Task: estimate the DFT-LDA result for the C_{i}× defect in trigonal CuAl2 (P-3m1, trigonal) (27 atoms per supercell).
Answer: density of electronic states g(E) within roughly 0.4 eV on either side of the Fermi level 0.284 states/eV per atom